## Au₄Ag₇ in #187, neutral Au monovacancy (VAu) (10-fold site), 33-atom cell, Au-rich
r²SCAN+SOC results
remark: doubtful: it includes the strain energy of another functional's geometry
formation energy: 0.88 eV

## Ti₂NbVPt₁₂ in #139
DFT-r2SCAN results
density of states within about 0.4 eV of the Fermi level: 0.585 states/eV per atom
spin polarisation near the Fermi level: 30.52 %
largest spin moment on one atom: 2.017 μB
energy of mixing from TiVPt6 and TiNbPt6 in the P4/mmm structure: -22.72 meV/atom

## SrAu₂Ga₂ in #67, Ge on the Ga site (GeGa) (5-fold site), 1 in 12
DFT-PBEsol results
density of states within about 0.4 eV of the Fermi level: 0.419 states/eV per atom

## Mg6ZnO7 in I4/mmm, Ag substituting for Mg (site 3 of 3), 8.33% Ag
DFT-r2SCAN results
calculated widest gap near the Fermi level: 0.201 eV
calculated gap between filled and empty levels: 0.000 eV

## (110)-oriented half-Heusler LiZnAs surface, 12.5 Å film
rev-vdW-DF2 results
electron affinity: 3.48 eV

## (100)-oriented CaHfIr surface in #129, 6.7 Å film
DFT-r2SCAN results
surface energy: 1.37 J/m²

## (100)-oriented VZnGa₂ surface in #119, 9.1 Å film
DFT-HSE06 results
density of states within about 0.2 eV of the Fermi level: 0.264 states/eV per atom
spin polarisation near the Fermi level: -81.54 %
largest spin moment on one atom: 2.296 μB

## (110)-oriented WCrB₂ surface in #109, 6.4 Å film
DFT-r2SCAN results
density of states within about 0.4 eV of the Fermi level: 0.521 states/eV per atom

## TaAs in #109, Si on the As site (SiAs), 1 in 18
r²SCAN+rVV10 results
remark: doubtful
substitution energy: 0.77 eV

## ordered Hf₀.₂₅Zr₀.₇₅Se₂ in #166
HSE06+D3 results
calculated band gap: 0.94 eV

## (001)-oriented AgNiO₂ surface in #15, 5.0 Å film
DFT-r2SCAN results
ionization potential: 5.37 eV

## Ir₂CoNi in #119
DFT-PBEsol results
density of states within about 0.2 eV of the Fermi level: 1.218 states/eV per atom
mean Fermi velocity: 3.289 10⁵ m/s
shear modulus (Hill average): 173.9 GPa
Young's modulus (Hill average): 443.1 GPa
elastic constant C11: 468.9 GPa
elastic constant C12: 257.8 GPa

## Ga₃B₅N₄As₄ in #8
DFT-PBEsol results
remark: doubtful
density of states within about 0.4 eV of the Fermi level: 0.118 states/eV per atom

## Hf₃Sn₂S₅Se₅ in #156
LC-ωPBE results
calculated widest gap near the Fermi level: 5.388 eV
calculated gap between filled and empty levels: 5.388 eV

## CdI2-type HfS₂, isolated sheet, 1 layer
r²SCAN+D3(BJ) results
mean distance to the nearest neighbour: 2.537 Å
height between the outermost atoms: 2.866 Å
lattice constant a: 3.627 Å

## IrZn₈ in #139
HISS results
calculated band gap: 0.00 eV

## (112̄0)-oriented PdNiAuIn₂ surface in #156, 6.6 Å film
DFT-HSE06 results
remark: doubtful: it includes the strain energy of another functional's geometry
surface energy: 0.93 J/m²

## (101̄1)-oriented Ta₅Nb₂Co₆ surface in #166, 8.4 Å film
HSE03 results
calculated band gap: 0.00 eV

## GaAl₂In₃P₃Sb₃ in #25
DFT-PBEsol results
formation energy: -0.19 eV per atom

## FeCoPt in Cmcm
DFT-PBEsol results
volume: 12.5 Å³ per atom

## ordered LaZn₃Si₀.₅Ge₀.₅ in #38
MACE-MPA-0 (machine-learned potential) results
formation energy: -0.47 eV per atom

## (100)-oriented YRhPO surface in #129, 3.9 Å film
DFT-PBEsol results
work function: 4.66 eV

## CoPtF₆ in #148, Ga on the Co site (GaCo), 1 in 4
r²SCAN+rVV10 results
calculated widest gap near the Fermi level: 0.545 eV
calculated gap between filled and empty levels: 0.000 eV

## Pd₆MgIn in #65
vdW-DF3-opt2 results
volume: 15.7 Å³ per atom